crystal; space group; theory; result
Mn3Cr2O8; C2/m; r2SCAN+U; "m_e* (DOS) 6.7 mₑ; effective density of states at the conduction band edge at room temperature 4.3e+20 per cm³; energy distance to the next-lowest conduction band with the same spin orientation 0.01 eV; effective mass of holes 3.3 mₑ; m*_DOS,h 4.5 mₑ; 300 K effective density of valence-band states N_V 2.4e+20 per cm³"
K2Cu2HfSe4; C2/m; r2SCAN; "m_e* (DOS) 0.72 mₑ; effective density of states at the conduction band edge at room temperature 1.5e+19 per cm³; energy separation to the next conduction band 1.36 eV; effective mass of holes 0.66 mₑ; m*_DOS,h 1.5 mₑ; 300 K effective density of valence-band states N_V 4.8e+19 per cm³"
Ba2V(BO3)2; C2/m; r2SCAN+U; "m_e* (DOS) 2.1 mₑ; effective density of states at the conduction band edge at room temperature 7.6e+19 per cm³; energy distance to the next-lowest conduction band with the same spin orientation 0.18 eV; effective mass of holes 8.0 mₑ; m*_DOS,h 9.1 mₑ; 300 K effective density of valence-band states N_V 6.9e+20 per cm³"
TlRe3S4Cl2; P-1; r2SCAN+rVV10; "m_e* (DOS) 4.2 mₑ; effective density of states at the conduction band edge at room temperature 2.2e+20 per cm³; energy separation to the next conduction band 0.15 eV; effective mass of holes 5.1 mₑ; m*_DOS,h 6.1 mₑ; 300 K effective density of valence-band states N_V 3.8e+20 per cm³"
TlCdSeCl; P3m1; r2SCAN+rVV10; "m_e* (DOS) 0.25 mₑ; effective density of states at the conduction band edge at room temperature 3.2e+18 per cm³; energy separation to the next conduction band 2.99 eV; effective mass of holes 0.89 mₑ; m*_DOS,h 2.4 mₑ; 300 K effective density of valence-band states N_V 9.5e+19 per cm³"
C9H13ClN2O2; P-1; r2SCAN+rVV10; "m_e* (DOS) 11 mₑ; effective density of states at the conduction band edge at room temperature 9.8e+20 per cm³; energy separation to the next conduction band 0.03 eV; effective mass of holes 15 mₑ; m*_DOS,h 11 mₑ; 300 K effective density of valence-band states N_V 9e+20 per cm³"
InBr2; Pnna; r2SCAN+rVV10; "m_e* (DOS) 0.70 mₑ; effective density of states at the conduction band edge at room temperature 1.5e+19 per cm³; energy separation to the next conduction band 0.15 eV; effective mass of holes 1.5 mₑ; m*_DOS,h 2.8 mₑ; 300 K effective density of valence-band states N_V 1.2e+20 per cm³"
ordered AgI0.8Cl0.2; R3m; r2SCAN+rVV10; "m_e* (DOS) 0.24 mₑ; effective density of states at the conduction band edge at room temperature 3e+18 per cm³; energy separation to the next conduction band 1.00 eV; effective mass of holes 1.2 mₑ; m*_DOS,h 2.2 mₑ; 300 K effective density of valence-band states N_V 8e+19 per cm³"
BaGa3Cr9O19; P63mc; r2SCAN+U; "m_e* (DOS) 3.1 mₑ; effective density of states at the conduction band edge at room temperature 1.3e+20 per cm³; energy distance to the next-lowest conduction band with the same spin orientation 0.00 eV; m*_DOS,h 14 mₑ; 300 K effective density of valence-band states N_V 1.3e+21 per cm³; spacing between the uppermost valence band and the next one of like spin 0.00 eV"
CdAl2Te2Se2; P1; r2SCAN+rVV10; "m_e* (DOS) 0.23 mₑ; effective density of states at the conduction band edge at room temperature 2.8e+18 per cm³; energy separation to the next conduction band 0.56 eV; effective mass of holes 1.0 mₑ; m*_DOS,h 2.3 mₑ; 300 K effective density of valence-band states N_V 8.8e+19 per cm³"
CsRhMo2O8; P-3m1; r2SCAN; "m_e* (DOS) 13 mₑ; effective density of states at the conduction band edge at room temperature 1.1e+21 per cm³; energy separation to the next conduction band 0.07 eV; effective mass of holes 2.6 mₑ; m*_DOS,h 7.7 mₑ; 300 K effective density of valence-band states N_V 5.4e+20 per cm³"
Gd2IrO6; P212121; r2SCAN; "m_e* (DOS) 15 mₑ; effective density of states at the conduction band edge at room temperature 1.5e+21 per cm³; energy distance to the next-lowest conduction band with the same spin orientation 0.00 eV; effective mass of holes 20 mₑ; m*_DOS,h 12 mₑ; 300 K effective density of valence-band states N_V 9.9e+20 per cm³"
Na2MnTiF8; Cmmm; r2SCAN+U; "m_e* (DOS) 17 mₑ; effective density of states at the conduction band edge at room temperature 1.8e+21 per cm³; energy distance to the next-lowest conduction band with the same spin orientation 0.15 eV; separation between the spin-up and spin-down conduction band minima 0.10 eV; effective mass of holes 2.8 mₑ; m*_DOS,h 4.8 mₑ"
Cs3LiCo2Br8; P-3m1; r2SCAN+U+rVV10; "m_e* (DOS) 9.4 mₑ; effective density of states at the conduction band edge at room temperature 7.3e+20 per cm³; energy distance to the next-lowest conduction band with the same spin orientation 0.05 eV; effective mass of holes 11 mₑ; m*_DOS,h 7.1 mₑ; 300 K effective density of valence-band states N_V 4.8e+20 per cm³"
LiCdInSe3; Cm; r2SCAN+rVV10; "m_e* (DOS) 0.18 mₑ; effective density of states at the conduction band edge at room temperature 1.9e+18 per cm³; energy separation to the next conduction band 2.15 eV; effective mass of holes 0.79 mₑ; m*_DOS,h 1.5 mₑ; 300 K effective density of valence-band states N_V 4.4e+19 per cm³"
Rb3IrH6; Fm-3m; r2SCAN; "m_e* (DOS) 1.3 mₑ; effective density of states at the conduction band edge at room temperature 3.7e+19 per cm³; energy separation to the next conduction band 0.75 eV; energy separation between the two highest valence bands 0.00 eV"